Calculated properties

goethite (iron oxyhydroxide) in No. 62; r2SCAN+rVV10; density 4.32 g/cm³; energy above competing phases 0 meV/atom; cohesive energy 4.72 eV/atom [lab value: density 4.28 g/cm³ (goethite (α))]
B2P2O7F2 in R-3; r²SCAN; density 2.76 g/cm³; energy above competing phases 25 meV/atom; cohesive energy 5.68 eV/atom
BaCd2Sb2 in P-3m1; r²SCAN; density 6.14 g/cm³; energy above competing phases -64 meV/atom; cohesive energy 2.55 eV/atom
TmAsS in Pnma; r2SCAN+rVV10; density 7.77 g/cm³; energy above competing phases -74 meV/atom; states at Fermi level 0.01 per eV per atom
rhombohedral Li₄O₈W₃ in No. 160; GGA-PBEsol; density 8.33 g/cm³; energy above competing phases 28 meV/atom
cubic FeSnW in No. 216; r²SCAN; density 11.93 g/cm³; energy above competing phases 326 meV/atom; cohesive energy 4.97 eV/atom
monoclinic F₆MgMnNa₂ in No. 14; r2SCAN+U; density 3.35 g/cm³; energy above competing phases 4 meV/atom
orthorhombic GeSe₂Y₃ in No. 71; r2SCAN+rVV10; density 5.65 g/cm³; energy above competing phases -8 meV/atom; cohesive energy 5.59 eV/atom; states at Fermi level 0.27 per eV per atom
Zn2PbN in P63/mmc; r²SCAN; density 8.97 g/cm³; energy above competing phases 230 meV/atom; cohesive energy 2.43 eV/atom; states at Fermi level 0.33 per eV per atom
trigonal Al₅Nb₃O₁₂ in No. 165; r2SCAN+rVV10; density 5.10 g/cm³; energy above competing phases 78 meV/atom; cohesive energy 6.67 eV/atom
Ag2HgP8 in P21/c; r2SCAN+rVV10; density 5.06 g/cm³; cohesive energy 3.23 eV/atom
cubic HgSSe in No. 198; r2SCAN+rVV10; density 7.30 g/cm³; energy above competing phases 127 meV/atom; cohesive energy 2.22 eV/atom